With GGA-PBEsol, we obtain for Nb₂WCo₅Ni₄ in Pmm2, orthorhombic a lattice constant a of 3.555 Å, a lattice constant b of 3.655 Å, a lattice constant c of 10.68 Å, a density of 10.76 g/cm³ and a mean distance to the nearest neighbour of 2.486 Å.